DFT results

Ru7Mn3 [P3m1]
functional: optB88-vdW
calculated energy band gap: 0.00 eV

Ta2Co2Al [P4/mbm], (001) in-plane biaxial strain of +3%
functional: DFT-r2SCAN
calculated energy band gap: 0.00 eV

AuCuAs2O2Se2 [P-4m2]
functional: sX-LDA
calculated energy band gap: 0.00 eV

Ta6W5Nb [Immm], (001) biaxial strain, ε∥ = -1.5%, ε⊥ = 0
functional: DFT-HSE06
calculated energy band gap: 0.00 eV

CSe2 [Pbcn]
functional: HSE06+D3
calculated energy band gap: 3.15 eV

PNO2F6 [C2/m]
functional: B1WC
calculated energy band gap: 5.41 eV

Ca3Al3Sn2TaO14 [P321]
functional: DFT-HSE06
calculated energy band gap: 4.83 eV

stannite-type Cu2HgSnTe4, (100) in-plane biaxial strain of +1.5%
functional: DFT-HSE06
calculated energy band gap: 0.26 eV

Zr5S4 [I4/m], at 20 GPa
functional: vdW-DF3-opt2
calculated energy band gap: 0.00 eV

RuAuF6 [R-3m]
functional: DFT-PBEsol
calculated energy band gap: 0.49 eV

Hf3PtCu2Zn3 [P-62m]
functional: DFT-HSE06
calculated energy band gap: 0.00 eV

LiAlO2 [P63/mmc], 8 GPa
functional: DFT-HSE06
calculated energy band gap: 5.95 eV

PbSiGe2 [Pmm2], (001) in-plane biaxial strain of -1.5%
functional: DFT-r2SCAN
calculated energy band gap: 0.00 eV

C12H14MnN4O14 [P-1], 0.5 GPa
functional: PBE0-1/3
calculated energy band gap: 2.12 eV

CsAlTe2 [Ama2]
functional: DFT-HSE06
calculated energy band gap: 2.91 eV

Mn2InAl [P4/mmm]
functional: DFT-HSE06
calculated energy band gap: 0.00 eV